DFT results

r²SCAN molecular dynamics gives the recoil ejection of Hf from the surface of initially bare monoclinic HfO2(-111), then modified (O replaced by 2 F: 3.1 per nm²) (kick along the outward normal to the Hf atom, which has 4 Hf-O and 3 Hf-F bonds to the surface and lies 1.78 Å below the highest atom, 1.31 nm² cell at 0 K) (remark: not checked against measurements) an estimated kinetic energy of outward center-of-mass motion of escaped HfF2O for a recoil of 23.71 eV of 0.28 eV, an estimated kinetic energy of outward center-of-mass motion of escaped HfF2O for a recoil of 28.75 eV of 6.26 eV and an estimated kinetic energy of outward center-of-mass motion of escaped HfF2O for a recoil of 36.85 eV of 15.01 eV.